First-principles data

HgTl₂C₂ (P-3m1)
functional: rev-vdW-DF2
D_calc: 11.18 g/cm³
mean nearest-neighbour distance: 2.475 Å
a: 3.572 Å
unit cell dimension c: 8.512 Å
Hg-site bond length averaged over the 6 nearest neighbours: 2.371 Å